Calculations on a Si dangling bond (backed by three N) with P in place of the Si near the interface of SiO2 on Si3N4 (model 2) (d_int = 2.3 Å (in a-Si3N4, from interface #1)) with DFT-r2SCAN (remark: one site in one model; a metastable level in HSE06; the glass itself may hold the carrier; its depth differs with its charge; the same calculation in HSE06 missed its lab check) yield a (0/-1) charge transition level above the a-Si3N4 VBM of 2.66 eV.